[r2SCAN+SOC] (010)-oriented orthorhombic La3Zn2Sn2 surface (Immm), d_slab = 9.0 Å (remark: doubtful: it includes the strain energy of another functional's geometry): surface formation energy = 1.12 J/m²
[DFT-r2SCAN] triclinic TiNb5C2N4 (P1): electronic DOS in a window of about ±0.4 eV centered on the Fermi energy = 0.379 states/eV per atom
[DFT-r2SCAN] trigonal MnPd2O6 (P-31m): largest single-site spin moment (m_max) = 2.869 μB
[DFT (LDA)] MgYAl (P63/mmc), (10-10) surface, 17.4 Å film: electronic DOS in a window of about ±0.2 eV centered on the Fermi energy = 0.686 states/eV per atom